Simulation summary

Zr2S3Se in #6 was studied in vdW-DF-cx, where its volume equals 23 Å3/atom.

Within DFT-r2SCAN, intermetallic NbIn3 in #69 is found to have a volume of 21 Å3/atom.

Within DFT-PBEsol, AlB2Sb3 in #156 is found to have a volume of 21 Å3/atom.

Within r2SCAN+D3(BJ)-ATM, InGaAsP in P-4m2 (+1.5% uniaxial strain along [001]) is found to have a volume of 24 Å3/atom.